First-principles data

compound	space group	case	functional	remark	isotropic ²⁷Al HFCC [MHz]	²⁷Al anisotropic hyperfine constant b (A∥ = a + 2b) [MHz]
alpha-Al₂O₃	-	Coᵢ, charge 0, spin 1/2, about C1 symmetry, nucleus: Al with 5 O at 1.81 to 2.22 Å and 1 Co at 2.07 Å, 2.07 Å from the atom with the most spin	DD-PBE0 on HSE06 geometries	this charge is never the stable one; the isotropic part lacks core polarization	-468	-12.2
wurtzite AlN	P63mc	Ge on Al's site next to Hf on Al's site, charge -1, spin 1/2, about Cs symmetry, nucleus: Al with 4 N at 1.86 to 1.90 Å, 3.33 Å from the atom with the most spin, mean of 2 alike	HSE06	the isotropic part lacks core polarization	25.3	1.49